DFT results

Task: estimate the PBEsol result for InB₂NSb₂ [Cm, No. 8] (remark: without LO-TO splitting).
Answer: highest zone-center phonon 951 cm-1

Q: What does PBEsol+DMFT give for Ni₃ZnSr₂Si₄N₂ [C222, No. 21]?
A: The largest lasting moment of a d shell in the paramagnet is 0.065 μB, the largest instantaneous moment of a d shell is 0.970 μB and the mass enhancement of the quasiparticles is 1.126.